First-principles data

Calculations on Ga incorporated on the W sublattice (Ga_W) in W-Rh compound WRh3 in P63/mmc, #194 (16.7% Ga doping) with r²SCAN+SOC yield a DOS within ~0.4 eV of E_F of 0.685 states/eV per atom.
Calculations on a sheet of stibnite Sb2S3 in Pnma (1 layer) with rev-vdW-DF2 yield a cleavage energy of 0.5 J m⁻².
Calculations on O incorporated on the C sublattice (O_C) in B2 C2 Hf1 Sr1 in P-3m1, #164 (1 in every 8 substituted) with r²SCAN yield an a of 3.012 Å, a lattice constant c of 8.336 Å, an average bond length at the dopant site (3 nearest neighbors) of 1.986 Å and a ΔV_atom/V_atom of 5.244 %.
Calculations on trinickel boride in I-42m, #121 with HSE (remark: doubtful: it includes the strain energy of another functional's geometry) yield an E_f of -0.1 eV per atom. Experiment gives Ni3B (orthorhombic, Pnma) a formation enthalpy of -88.9 kJ/mol, or -0.23 eV/atom (298 K).